Simulation summary

We ran PET-OMat-S (machine-learned potential) on Ni2CuSn [Fm-3m] (+4.5% shear strain between [110] and [001]) and found that its energy relative to the unstrained structure is 7.240 meV per atom and its shear stress τ is 3.884 GPa.
When Cd₅Mg₂S₅Se₂ [Cm, #8] is calculated with TASK, the average electron effective mass is 0.24 m_e.
When CrNRu₂Zn [P4/mmm, #123] is calculated with r²SCAN, the density of states within about 0.2 eV of the Fermi energy is 0.368 states/eV per atom, the degree of spin polarisation around E_F is 38.16 %, the Hill-averaged shear modulus G_H is 118.9 GPa, the VRH-averaged elastic modulus E is 302.8 GPa, the elastic constant C11 is 446.4 GPa and the elastic constant C12 is 143.6 GPa.
We ran HSE12s on Al8P3Sb5 [P3m1] (on the lattice of Ga8P3Sb5) and found that its calculated E_gap is 0.64 eV.
When As₃ScSe₄Te₂ [Cm, #8] is calculated with rev-vdW-DF2, the harmonic average of the effective mass of holes over crystal directions is 0.318 m_e.
We ran GGA-PBEsol on YGe2 [C2/m] and found that its mean atomic volume is 21.1 A^3/atom.
We ran GGA-PBEsol on Au5AgP [P4/mmm] and found that its refractive index at a wavelength of 589 nm is 1.873 and its extinction coefficient at 193 nm is 1.671.
When NiV₅ [P6₃/mmc, #194] is calculated with AM05, the calculated E_gap is 0.00 eV.
When Ag₂CdPd₄Zn [P4/mmm, #123] is calculated with r²SCAN, the B_0 is 137 GPa.
We ran LDA on Hg₂MgPbTe₄ [R3m, #160] and found that its calculated direct gap E_g,dir is 0.530 eV.
When Ge₃Ta₅Ti [R3, #146] (-0.8% biaxial strain in the (0001) plane) is calculated with HISS, the calculated E_gap is 0.00 eV.
We ran GGA-PBEsol on Na4HgP2 [R-3m] (-0.75% uniaxial strain along [0001]) and found that its harmonic average of the effective mass of holes over crystal directions is 0.728 m_e, its energy relative to the unstrained structure is 0.358 meV per atom and its uniaxial tensile stress (negative in compression) is -0.475 GPa.
We ran SevenNet-l3i5 (machine-learned potential) on CuGePd₂ [Fm3̄m, #225] and found that its mean atomic volume is 14.4 A^3/atom.
We ran GGA-PBEsol on BaSrO2 [P4/mmm] and found that its mean atomic volume is 18.9 A^3/atom.
When TaIr3Mg2 [P4/mmm] (at 5 GPa) is calculated with HSE06, the calculated E_gap is 0.00 eV.
When Nb3RhCo4Ir4 [P2/m] is calculated with HSE06 (remark: doubtful: the cells may be in different spin or electronic states, so their differences needn't come from the stated change), the density of states within about 0.4 eV of the Fermi energy is 0.337 states/eV per atom.
When Ge₃La₃Ru₂ [C2/m, #12] (+2% biaxial strain in the (010) plane, other dimensions held) is calculated with HSE06, the calculated E_gap is 0.00 eV.
We ran r²SCAN on Mg₃Te₄Y [Cmmm, #65] and found that its calculated E_gap is 0.00 eV.
We ran PET-MAD-S 1.6 (machine-learned potential) on BaBiCa [P4/nmm, #129] and found that its formation energy per atom is -0.96 eV atom⁻¹.
When AlB2 [P6/mmm] (+1% uniaxial strain along [11-20]) is calculated with HSE06, the density of states within about 0.2 eV of the Fermi energy is 0.106 states/eV per atom, the energy relative to the unstrained structure is 1.468 meV per atom and the uniaxial tensile stress (negative in compression) is 5.804 GPa.
We ran r²SCAN on Al₃GaNb₄Ru₄V₄ [P4̄3m, #215] and found that its magnetic moment is 0.75 μB per atom.
We ran r²SCAN on MnNiZn₆ [I4/mmm, #139] (at 3 GPa) and found that its unit-cell parameter a is 5.332 Å, its unit-cell parameter c is 7.254 Å, its mass per unit volume is 8.146 g/cm³, its average nearest-neighbor distance is 2.616 Å, its shortest Zn nearest-neighbour distance is 2.616 Å and its distance from zinc to the furthest atom in its first coordination sphere is 2.666 Å.
When C₅₂H₄₆O₄ [P1̄, #2] (at 3 GPa) is calculated with HSE06+D3(BJ), the calculated direct gap E_g,dir is 2.644 eV.
When Al₄Hf₂Y [I4/mmm, #139] (+0.8% biaxial strain in the (001) plane) is calculated with BEEF-vdW, the energy relative to the unstrained structure is 1.560 meV per atom and the mean in-plane stress (negative in compression) is 1.561 GPa.